DFT results

Crystal & Case & Method & Remark & Segregation energy relative to a substitutional site in bulk WSi$_{2}$ (negative = favorable segregation) [eV] \\
\hline
substitutional S on Si sites at the (114)[1-10] symmetric tilt grain boundary of C11b-WSi$_{2}$ & Si substitutional site, 0.7 Å off the boundary plane, 1 solute/0.82 nm² & r2SCAN & not checked against measurements & -0.87 \\